Calculated properties

| Compound | Symmetry | Functional | Average nearest-neighbor distance around Co (CN = 3) [Å] |
|---|---|---|---|
| Co₇RhZn₄B₄ | P1, #1 | r2SCAN | 2.006 |